Simulation summary

We ran mBJ on the Mn_{Fe} defect in ε-iron monosilicide (P213) (12.5% Mn) and found that its calculated highest occupied to lowest unoccupied eigenvalue gap is 0.000 eV. We ran DFT (LDA) on rock salt yttrium monosulfide (remark: doubtful: it includes the strain energy of another functional's geometry) and found that its E_f is -2.3 eV/atom. We ran DFT-HSE06 on Al2InPAs2(1 0 0) surface (Imm2) (8.2 Å film) and found that its ionization potential is 5.8 eV. We ran DFT-PBEsol on the (1 1 0) surface of calcium sulfate (CaSO4) (F-43m) (9.0 Å film) and found that its mean distance to the closest neighbouring atom is 1.589 Å, its slab thickness d between the centres of the outermost atoms is 8.116 Å and its minimum interatomic distance is 1.442 Å. When Y4S3O3 (Pnc2) is calculated with DFT (LDA) (remark: doubtful: it includes the strain energy of another functional's geometry), the Y2O3–Y2S3 mixing energy (Pbcn endmembers as reference) is 160.7 meV atom⁻¹. When PtAu2Ga3 (C2) is calculated with DFT-r2SCAN, the calculated E_gap is 0.0 eV. We ran DFT-r2SCAN on the V_{Ce}^0 defect in Co2CeSi2 (I4/mmm) (25-atom cell) and found that its electronic density of states near the Fermi level (within about 0.4 eV) is 0.997 states/eV per atom. When WC-type niobium nitride(11-20) surface (8.8 Å film) is calculated with DFT-PBE, the surface energy is 2.9 J/m^2. When SnAlSrH (P3m1) is calculated with DFT-HSE06, the calculated minimum direct band gap is 1.673 eV. We ran DFT-PBEsol on SnHfLaNaO6 (I-4) (remark: doubtful: the cell and its end members may not have kept one structure) and found that its NaLaHf2O6–NaLaSn2O6 mixing energy (I-42m endmembers as reference) is -11.91 meV atom⁻¹. We ran DFT (LDA) on Ga3InN4 (Cm) and found that its conduction-band effective mass is 0.12 m0. When the Zn_{S}^0 defect (site 1 of 3) in 6H-zinc sulfide (36-atom cell) is calculated with DFT-PBEsol (remark: doubtful: the moment doesn't fit the electron count, so bands are partly filled on this k-mesh), the total magnetization of the cell is 1.875 μ_B and the largest atomic spin magnetic moment is 0.263 μ_B. When the Bi_{Ti} defect in HfTi2CN2 (Immm) (under -0.8% of biaxial strain in the (100) plane (on the ordered crystal's own axes), 25% Bi) is calculated with revPBE, the electronic density of states near the Fermi level (within about 0.4 eV) is 0.335 states/eV per atom. We ran DFT-PBE on the V_{Co}^0 defect (14-fold site) in Co2Sr2O5 (P4/mmm) (36-atom cell, from the pure elements) and found that its formation energy E_f is 2.2 eV. We ran DFT-PBEsol on the V_{Sc}^0 defect in scandium tantalate (ScTaO4) (Cmmm) (24-atom cell) (remark: doubtful: the moment doesn't fit the electron count, so bands are partly filled on this k-mesh) and found that its total magnetization of the cell is 2.86 μ_B and its largest atomic spin magnetic moment is 0.571 μ_B. We ran DFT-r2SCAN on a neutral Ga-on-In antisite (site 5 of 5) in In5GaAs5Sb (P3m1) (48-atom cell, from the pure elements) (remark: doubtful: it includes the strain energy of another functional's geometry) and found that its formation energy E_f is 0.0 eV. When a 2D form of CoC2N2S2 (C2/m) (3 layers) is calculated with r2SCANh, the total magnetic moment per atom is 0.4 μ_B/atom. We ran DFT-PBEsol on ZrCu2P2(0001) surface (P-3m1) (6.1 Å film) and found that its electronic density of states near the Fermi level (within about 0.2 eV) is 0.196 states/eV per atom. We ran DFT-r2SCAN on rhombohedral lithium niobate(11-20) surface (R3c) (7.8 Å film) and found that its ionization potential is 7.5 eV. When a sheet of CdI2 (R3m) (1 layer) is calculated with r2SCAN+rVV10, the ionization potential is 6.6 eV. We ran DFT-PBE on SiTiN2 (R-3m) and found that its electronic density of states near the Fermi level (within about 0.4 eV) is 0.210 states/eV per atom. We ran DFT-PBE on the V_{O}^0 defect (next to 1 Mg and 3 Sc) in GaScMgO4 (R3m) (28-atom cell) and found that its average outward displacement of the defect's nearest neighbors is 0.000 Å and its largest host-atom relaxation distance is 0.233 Å. We ran DFT-PBEsol on the P_{C} defect in beta-silicon carbide (1 in 27) and found that its a is 4.389 Å, its average distance from the dopant site to its 4 nearest neighbors is 2.146 Å and its ΔV/V (per-atom volumes) is 2.043 %. When W3NbS3Se5 (Pm) is calculated with PBE+D3(BJ), the volume per atom is 19 Å³ per atom.